formula	symmetry	case	method	result	lab value
Ni4As5Se3	R3	-	r²SCAN	D_calc 7.14 g/cm^3; energy above the convex hull of competing phases 12 meV/atom; E_coh 3.68 eV/atom; density of states at the Fermi energy 0.50 per eV per atom	-
PbBiO(AsO₄)	C2/m	-	r²SCAN	D_calc 7.87 g/cm^3; energy above the convex hull of competing phases 7 meV/atom; E_coh 4.19 eV/atom	-
BaTiTe₃	Pnma	-	r2SCAN+rVV10	ΔHf -1.30 eV/atom	-
BaIn4	I4/mmm	-	r²SCAN	volume 30.3 Å3/atom	-
Ti₂NbB₆	P6/mmm	non-spin-polarized	r²SCAN	ΔHf -1.00 eV/atom	-
Gd₂CuS₄	C2/m	-	GGA-PBE	ΔHf -1.45 eV/atom	-
HgAs	Pbca	-	r²SCAN	ΔHf 0.04 eV/atom	-
Fe(BF₄)F	P4/n	-	r2SCAN+U	largest atom-resolved magnetic moment 3.40 μB; saturation magnetisation μ_0M_s 0.00 T; energy of the lowest non-ferromagnetic order relative to the ferromagnetic state -19 meV per magnetic atom	-
CsPS₃	Cc	-	r2SCAN+rVV10	D_calc 3.06 g/cm^3; E_coh 3.52 eV/atom	-
BaCdOS	P63mc	-	HSE	calculated Eg (direct) 3.08 eV	-
CaCd2In2P4	P-3m1	-	r²SCAN	D_calc 4.66 g/cm^3; energy above the convex hull of competing phases 91 meV/atom; E_coh 2.98 eV/atom	-
NaCrB₂O₅	P1̄	-	r2SCAN+U	ΔHf -2.44 eV/atom	-
AcHg₂In	Fm3̄m	-	r²SCAN	magnetization M 0.00 μB/atom	-
sodium hexafluoroaluminate	Fm3̄m	-	r2SCAN0	ΔHf -3.42 eV/atom	Na3AlF6 (cryolite, monoclinic, P21/c): formation enthalpy = -3297 kJ/mol (298 K)
CsTe2O6	R-3m	-	r²SCAN	magnetization M 0.00 μB/atom	-
lutetium sulfide	R3̄c	-	GGA-PBE	magnetization M 0.00 μB/atom	-